Computed values

1. FeSn$_2$B$_2$O$_6$ (space group C2/m), temperature: 300 K: r²SCAN+U+rVV10 lattice thermal conductivity (a) 2.9 W/(m K), lattice thermal conductivity (b) 3.0 W/(m K), lattice thermal conductivity (c) 1.5 W/(m K)
2. Zn$_4$Y$_8$Ba$_5$O$_{21}$ (space group I4/m), temperature: 600 K: r2SCAN lattice thermal conductivity 2.0 W/(m K), isotopically pure lattice thermal conductivity 2.0 W/(m K), lattice thermal conductivity in 100 nm grains 1.8 W/(m K), lattice thermal diffusivity 0.73 mm²/s, isochoric heat capacity 2.78 MJ/(m³ K), heat capacity weighted anharmonic linewidth percent of frequency 6.4
3. monoclinic silver(II) oxide, temperature: 600 K: r2SCAN lattice thermal conductivity 3.1 W/(m K), isotopically pure lattice thermal conductivity 3.1 W/(m K), lattice thermal conductivity in 100 nm grains 2.7 W/(m K), lattice thermal diffusivity 1.1 mm²/s, isochoric heat capacity 2.92 MJ/(m³ K), heat capacity weighted anharmonic linewidth percent of frequency 3.5
4. neodymium oxide (space group Ia$\bar{3}$), temperature: 300 K: r2SCAN lattice thermal conductivity 9.6 W/(m K), isotopically pure lattice thermal conductivity 9.8 W/(m K), lattice thermal conductivity in 100 nm grains 4.6 W/(m K), lattice thermal diffusivity 4.8 mm²/s, isochoric heat capacity 2.02 MJ/(m³ K), heat capacity weighted anharmonic linewidth percent of frequency 1.6
5. Sr3CoScO6 (space group R-3c), at 600 K: r²SCAN+U lattice thermal conductivity 4.6 W/(m K), isotopically pure lattice thermal conductivity 4.6 W/(m K), lattice thermal conductivity in 100 nm grains 3.8 W/(m K), lattice thermal diffusivity 1.5 mm²/s, isochoric heat capacity 2.99 MJ/(m³ K), heat capacity weighted anharmonic linewidth percent of frequency 2.9
6. CeSrN$_2$ (space group R$\bar{3}$m), temperature: 300 K: r2SCAN lattice thermal conductivity (a) 7.0 W/(m K), lattice thermal conductivity (b) 7.0 W/(m K), lattice thermal conductivity (c) 5.3 W/(m K)
7. Ba$_4$Te$_3$Se (space group Pmmm), temperature: 600 K: r²SCAN+rVV10 lattice thermal conductivity 2.0 W/(m K), isotopically pure lattice thermal conductivity 2.0 W/(m K), lattice thermal conductivity in 100 nm grains 1.6 W/(m K), lattice thermal diffusivity 2.0 mm²/s, isochoric heat capacity 1.00 MJ/(m³ K), heat capacity weighted anharmonic linewidth percent of frequency 3.5
8. YBiS3 (space group P21/m), at 600 K: r²SCAN+rVV10 lattice thermal conductivity 1.8 W/(m K), isotopically pure lattice thermal conductivity 1.8 W/(m K), lattice thermal conductivity in 100 nm grains 1.3 W/(m K), lattice thermal diffusivity 1.1 mm²/s, isochoric heat capacity 1.58 MJ/(m³ K), heat capacity weighted anharmonic linewidth percent of frequency 4.1